Simulation summary

Calculations on CsVN2 (Fd-3m, no. 227) with PBEsol+SOC yield a highest zone-center phonon frequency of the computed cell of 1036 cm^-1.